Calculated properties

MoCl4 adsorbed on Mo(321) precovered with 5.4 Si per nm², 1.11 nm² cell
functional: optB88-vdW//rev-vdW-DF2
remark: the same calculation in rev-vdW-DF2 missed its lab check on clean surfaces; it may split as it lands
Ead (negative = bound): -3.70 eV

w-AlN, (Li_Al + O_N) complex, charge +1, spin 1, about Cs symmetry, nucleus: N with 3 Al at 1.89 to 1.92 Å and 1 Li at 2.17 Å, with the most spin, mean of 2 alike
functional: r2SCAN on HSE06 geometries
remark: in a test radical the isotropic part was over 25% off the all-electron value
isotropic hyperfine parameter A_iso of ¹⁴N: 19.5 MHz
dipolar hyperfine coupling T of ¹⁴N (A∥ = A_iso + 2T): 16.1 MHz

reaction Al(CH3)2* + ZrI4* → Al(CH3)2I* + ZrI3* on D0₂₃-structured ZrAl3(110) with Al termination
functional: harmonic transition-state theory on rev-vdW-DF2
remark: this method missed its lab check on barriers; close to its periodic image, so may depend on the cell's size; only an estimate, as no saddle converged
base-10 logarithm of the per-site forward rate constant in s⁻¹ at 200 °C and unit coverages: 5.9
base-10 logarithm of the per-site forward rate constant in s⁻¹ at 300 °C and unit coverages: 6.9
base-10 logarithm of the per-site forward rate constant in s⁻¹ at 400 °C and unit coverages: 7.7
log10 of the reverse rate constant in s⁻¹ at 300 °C, per site at unit coverages: 9.6

[Zr(C4H2O4)(OH)2(H2O)2] in water, distorted octahedral, singlet, ligand bound by 2 carboxyl O; ligand, in any protonation state: maleate
functional: B3LYP-D4/C-PCM with no outer waters
highest normal-mode frequency (harmonic): 3842 cm-1

Cl interstitial in 2:1:2 (In:Ga:Zn) amorphous In-Ga-Zn oxide, at a site where it rests at charge -1 as a chloride ion, with Cl bonded to Zn at 2.36 Å, Zn at 2.46 Å, In at 2.64 Å, Fermi level at the conduction band minimum, against ½Cl2
functional: HSE
remark: a learned potential made the glass; not checked against measurements; one site in one model
energy required to form the defect in charge state -1: -0.24 eV

perovskite SrTiO3 with 4 Sr replaced by Pb in a supercell of 8 formula units, one quasi-random cell, stress-free, space group P42mc, pseudocubic axes a ≤ b ≤ c
functional: PBEsol on r2SCAN+rVV10 geometries
remark: not checked against measurements
mean Born dynamical charge of titanium in the a direction: 6.72 e
bb component of the Born effective charge tensor averaged over Ti sites: 6.72 e
avg. Ti Born effective charge (BEC, cc component): 5.68 e
mean Born dynamical charge of oxygen in the a direction: -3.28 e
bb component of the Born effective charge tensor averaged over O sites: -3.28 e
avg. O Born effective charge (BEC, cc component): -2.94 e

clean Si(111) 2×2 surface with Si adatoms, reaction PCl3(g) → PCl2* + Cl* (dissociative adsorption; PCl2 goes to the Si adatom and Cl to the Si rest atom) at an adatom and the nearest rest atom (bare Si and bare Si), 1.54 nm² cell
functional: RPBE//r2SCAN+rVV10
remark: r2SCAN+rVV10 missed its lab check on barriers
energy barrier measured from the adsorbed state: 0.10 eV
transition-state energy relative to the separated reactants: 0.28 eV
ΔE‡_rev: 2.22 eV
energetic span δE, max(Ej − Ei) with state j after state i: 0.28 eV

ferroelectric o-phase (Pca21) Hf0.5Zr0.5O2 (001) layer between two grounded O-terminated RuO2 (100) contacts, 8 cation planes thick, ordered alloy, rutile RuO2 strained to fit the film, abrupt single-domain model, polarization counted from cubic fluorite, with 1/2 O removed and 1/2 F added for each outermost cation at its top interface
functional: LDA on r2SCAN+rVV10 geometries
remark: not checked against measurements; an electrode reconstructed; sensitive to spin
ferroelectric modulation of the two-interface mean electron barrier (P↑ minus P↓): 0.32 eV

zircon-type HfSiO4, (N_O + Y_Hf) complex, charge 0, spin 1, about Cs symmetry, nucleus: Hf with 7 O at 2.04 to 2.30 Å and 1 N at 2.23 Å, 2.23 Å from the atom with the most spin
functional: r2SCAN on HSE06 geometries
remark: the isotropic part lacks core polarization
isotropic component of the ¹⁷⁷Hf hyperfine tensor: -18.3 MHz
¹⁷⁷Hf anisotropic hyperfine parameter b (A∥ = a + 2b): -0.81 MHz

amorphous oxide of Ga and Zn in the atomic ratio 1:2, O atom (bonded to 1 Ga and 2 Zn at 1.80 to 1.96 Å), defect-free, quenched sample 3
functional: r2SCAN with semicore states
remark: such values missed their lab check; a learned potential made the glass
¹⁷O NMR quadrupolar coupling parameter C_Q: 4.75 MHz

Cu(100) (clean surface), surface Cu atom (bonded to 8 Cu, and to In of the adsorbate; level with the adsorbate-free surface's top heavy atom; one of 2 alike) beside reacted InMe3 (split into CH3In (on Cu) and 2 × CH3 (on Cu)), coverage 0.99 per nm²
functional: r2SCAN+rVV10
remark: other products may be lower
smallest bond length d(Cu–Cu): 2.45 Å
d_max(Cu–Cu): 2.55 Å
Cu–In bond length to the adsorbate: 2.60 Å

oxygen interstitial (O_i) in a-InGaZnO4 quenched at a rate of 3 K/ps, mean over sites
functional: HSE06 (relaxed in HSE06) + transition-state theory with r2SCAN prefactors
remark: a learned potential made the glass; not checked against measurements; it may sooner change its charge at some sites; a lower hop is often missed
decimal logarithm of the per-second rate at which the extra oxide ion moves on over the lowest barrier, charge -2, at 100 °C: 2.5
decimal logarithm of the per-second rate at which the extra oxide ion moves on over the lowest barrier, charge -2, at 250 °C: 5.4
decimal logarithm of the per-second rate at which the extra oxide ion moves on over the lowest barrier, charge -2, at 400 °C: 7.0

ZrSSe-on-GaSe heterobilayer in the AbbA BcA stacking, ZrSSe planes S-Zr-Se bottom to top, sites lettered from the bottom, anions in capitals, strained to a common lattice
functional: optB86b-vdW
remark: not checked against measurements; sensitive to the choice of valence shells
d_int (distance between the layers' facing atomic planes): 3.080 Å

the reaction O2* → 2 O* on Ru(0001) precovered with 5.9 CO per nm², 1.02 nm² cell
functional: harmonic transition-state theory on rev-vdW-DF2
remark: this method missed its lab check on clean surfaces' barriers; no saddle, as the path falls straight to the products
log10 of the reverse rate constant in s⁻¹ at 300 °C, per site at unit coverages: -18.5

reaction Ir(CH2CHCH2)(CO)3(g) + 6 N2O(g) → Ir(s) + 3 CO2(g) + 3 CO(g) + 5/2 H2(g) + 6 N2(g)
functional: RPBE//rev-vdW-DF2
remark: this method missed its lab check, putting depositions too far uphill
reaction energy without zero-point or thermal corrections: -12.25 eV
free energy change of the reaction at 200 °C, 1 bar of each gas: -17.95 eV
free energy change of the reaction at 300 °C, 1 bar of each gas: -18.96 eV
free energy change of the reaction at 400 °C, 1 bar of each gas: -19.99 eV

amorphous oxide of Ga and Zn in the atomic ratio 1:5, O atom (neighbours Zn at 1.97 Å (which has 3 O), Zn at 1.98 Å (4 O), Zn at 1.98 Å (3 O), Zn at 1.98 Å (4 O); 2.65 Å from the defect) at an O vacancy (charge 0; the missing O was bonded to 4 Zn; nearest metals Zn at 1.5 Å, Zn at 1.8 Å, Zn at 1.9 Å, Zn at 2.5 Å and Zn at 3.3 Å)
functional: r2SCAN with half a core hole
remark: such values missed their lab check; a learned potential made the glass
change in oxygen K-edge X-ray absorption onset energy from that of the same atom without the defect: -0.30 eV
O K-edge absorption centroid shift relative to the same atom without the defect: -0.01 eV